{"compound": "PbBi₃", "space_group": "R3̄m", "method": "r2SCAN+D4", "magnetic moment [μ_B/atom]": 0.00}
{"compound": "BaNiO₂", "space_group": "P6/mmm", "method": "r2SCAN+U", "mass density [g/cm3]": 6.10}
{"compound": "WAs₂Te₂", "space_group": "R3m", "method": "HSE06 with spin-orbit coupling where it matters, averaged at 300 K, over all directions", "average hole effective mass (HSE06) [m_e]": 0.86}
{"compound": "Li₂LaAlS₄", "space_group": "I4̄2m", "method": "r²SCAN", "R(58.4 nm) from TDDFT [%]": 6.4, "R(30.4 nm) from TDDFT [%]": 0.37, "inverse absorption coefficient α⁻¹ at 58.4 nm from time-dependent density functional theory [nm]": 14.8, "inverse absorption coefficient α⁻¹ at 30.4 nm from time-dependent density functional theory [nm]": 116.1}
{"compound": "Cu₄Ge₂HI₄Br", "space_group": "P3̄m1", "method": "HSEsol", "heat of formation [eV per atom]": -0.28}
{"compound": "clausthalite (lead selenide)", "method": "r²SCAN", "electronic dielectric permittivity ε_el (r2SCAN meta-GGA)": 17.08, "experimental value": "electronic permittivity 24 (cubic)"}
{"compound": "calcium iodide", "space_group": "P3̄m1", "system": "temperature: 300", "method": "r2SCAN+rVV10", "c-axis lattice thermal conductivity at 300 K from the Boltzmann transport equation with r2SCAN [W/m-K]": 0.71}
{"compound": "AlBO3", "space_group": "P6322", "method": "r2SCAN with the gap of HSE06, with independent particles", "largest principal value of the long-wavelength refractive index n_∞": 1.74, "effective single-oscillator energy [eV]": 13.6}